## amorphous InGaZnO4, O atom (neighbours Ga at 1.93 Å (which has 5 O), In at 2.05 Å (5 O), In at 2.10 Å (6 O), Zn at 2.34 Å (5 O)), defect-free, quenched sample 1, 1 eV broadening, energy scale calibrated to ZnO's measured peak
r2SCAN with half a core hole results
remark: not checked against measurements; a learned potential made the glass
absolute height of the 1st of 2 peaks in the oxygen K-edge absorption spectrum: 0.97 Mb
O K-edge XAS peak cross-section (peak 2 of 2): 0.95 Mb

## vitreous HfSiO4, reaction Hf-O + H2 → Hf-H + H-O of one molecule with one Hf-O bond, one typical site with d(Hf–O) = 2.06 Å, CN(attacked Hf) = 6 O, CN(leaving O) = 3 Hf, ∠Hf–O–Hf = 111° and 115° to this bond, evaluated in the reactant complex
r2SCAN+rVV10 results
remark: a learned potential made the glass
internuclear distance r between the attacked hafnium and the leaving oxygen: 2.05 angstrom
d(Hf–H) between the attacked atom and the attacking atom from the molecule: 3.22 angstrom
distance between the attacking H of the molecule and the transferred H: 0.75 angstrom
O(leaving)–H(transferred) distance: 2.43 angstrom

## TiN(111), with a full layer of NH in the places of the next N
RPBE ΔSCF on r2SCAN+rVV10 geometries results
remark: its lab check passed, but had no case like this; an idealized termination
bulk N 1s binding energy (interior line, referenced to the Fermi level, calibrated to one measured line): 397.22 eV

## Si3Ge (P-4m2) with Bi on 12.5% of the Ge sites (1.5×10²¹ cm⁻³), ordered alloy, periodic array of neutral dopants, at the undoped r2SCAN lattice, no spin-orbit coupling
r²SCAN results
remark: not checked against measurements
host-core-aligned shift of the valence band maximum (VBM) with doping: -0.046 eV
fraction of spectral weight preserved at the valence band edge: 98 %
atom-projected weight of Bi at the valence band edge EV: 6.0 %
ΔEC on doping (host-core aligned): -0.365 eV
band-unfolding weight of the CBM state: 83 %
proportion of the CBM wavefunction residing on Bi: 12 %

## 5-layer stack of WSe2 in AbA BcB CaC BcB CbC stacking, stacking listed bottom to top, anions in uppercase
optB86b-vdW results
remark: not checked against measurements
ΔV (electrostatic potential averaged over atomic sites, layer 2 − layer 1, counted from the bottom): -41.1 mV
ΔV (electrostatic potential averaged over atomic sites, layer 3 − layer 2, counted from the bottom): -49.0 mV
ΔV (electrostatic potential averaged over atomic sites, layer 4 − layer 3, counted from the bottom): 48.0 mV
ΔV (electrostatic potential averaged over atomic sites, layer 5 − layer 4, counted from the bottom): -8.2 mV

## clean Ru(0001), band of the antisymmetric N-H stretch of NH2 bonded to N and Ru (one mode per cell) at the reacting site after the step N2H4 → NHNH2* + H* (N2H4 dissociates at a bond to H), 1.0 nm² surface cell
GGA-PBEsol results
remark: the product may have lower forms
mean bond distance of the stretching bonds: 1.031 angstrom

## amorphous TiO2 film surface with an areal OH density of 4.1/nm², reaction SiMe2(NMe2)2 → SiMe2(NMe2)* + NMe2* (SiMe2(NMe2)2 = bis(dimethylamino)dimethylsilane), 1.46 nm² supercell, gas pressure 10 Pa
transition-state theory on rev-vdW-DF2//r2SCAN+rVV10 results
remark: this method missed its lab check on sticking probabilities; a lower path may exist; one patch of a glass that a learned potential made; with estimated vibrations
log10 of the rate constant from the adsorbed state in s⁻¹ at 250 °C: 0.9

## Mo5Si3 in I4/mcm, no. 140, vacant Mo site (Vac_Mo), Mo on Wyckoff site 16k
r²SCAN results
point-defect relaxation volume from a 192-site supercell calculation: -3.7 Å3
distance from the vacancy to the nearest Si atom: 2.41 angstrom

## otherwise clean 2×1-reconstructed Si(001) under an in-plane strain of −1.5%, reaction Cl* + H* → HCl(g) (recombinative desorption) at the two atoms of one dimer (Si-Cl and Si-H), 2.29 nm² supercell
r2SCAN+rVV10 results
change in the reaction energy on including ZPE, with the products fully separated: -0.08 eV

## gas-phase reaction GeCl3(NiPr2) → GeCl3(NHiPr) + propene
transition-state theory on ωB97M(2)//PBE0-D3(BJ) results
remark: not checked against measurements
log10 k∞ (s⁻¹) at 200 °C: -17.4
log10 k∞ (s⁻¹) at 300 °C: -12.0
log10 k∞ (s⁻¹) at 400 °C: -8.1

## interstitial H near the interface of amorphous Al2O3 on β-Ga2O3(-201), 0.0 Å into the β-Ga2O3 from interface 2, bonded to 1 O at charge +1, bonded to 1 Ga at charge -1, Fermi level at the VBM of β-Ga2O3, against H2 molecules
r²SCAN results
remark: one site in one model; its depth differs with its charge; not checked against measurements
ΔEf, charge state -1: 3.58 eV

## reaction HF* + O* → OH* + F* on Mo(111)
harmonic transition-state theory on optB88-vdW//rev-vdW-DF2 results
remark: the same calculation in rev-vdW-DF2 missed its lab check on barriers; a lower minimum than the products' lies just after the saddle
log10 of the reverse reaction rate per site in s⁻¹ at unit coverages and 300 °C: 2.9